Crystal & Space group & Method & Remark & Result \\
\hline
CaAu2Sb & No. 47 & r2SCAN meta-GGA & - & absorption of a small sphere in water (400 to 700 nm) 18 μm²/μm³; absorption of a small sphere in water (700 to 1350 nm) 7.4 μm²/μm³ \\
Sr4AgTi3O12 & No. 229 & r2SCAN meta-GGA & metallic, and in good metals electrons carry most of the heat & bulk over shear modulus 1.90; longitudinal sound speed 7.35 km/s; transverse sound speed 4.09 km/s; mean sound speed 4.55 km/s; Debye temperature 589 K; minimum lattice thermal conductivity 1.6 W/(m K) \\